First-principles data

Crystal	Symmetry	System	Method	Incompressibility [GPa]
HfGe2SiO8	C2/m	-	SevenNet-0+D3(BJ) (machine-learned potential)	219
NbTaTiC3	Pm	-	SevenNet-l3i5 (machine-learned potential)	293
GeH	P-3m1	in the SiH lattice	rev-vdW-DF2	29
Ti8CN3	P2/m	-	PET-MAD-S 1.6 (machine-learned potential)	196